Simulation summary

When V_O near the m-HfO2(001)/a-SiO2 interface (interface 2, depth 1.9 Å into a-SiO2, 2 silicon neighbors) is calculated with HISS (remark: one site in one model; shallow levels aren't counted; a nearby site is lower; a lower state of another sort isn't counted), the favored charge state at E_F = E_V of monoclinic HfO2 is 2 e and the most stable charge state with the Fermi level at the conduction-band minimum of monoclinic HfO2 is 0.00 e.